DFT results

1. triclinic InBrI₂ (space group P1̄, #2): HSE06+D3 D_calc 4.143 g/cm3, mean nearest-neighbor separation 2.633 Å, lattice parameter a 7.603 Å, b-axis lattice constant 7.516 Å, c lattice constant 7.811 Å, average In-site bond length (4 nearest neighbors) 2.717 Å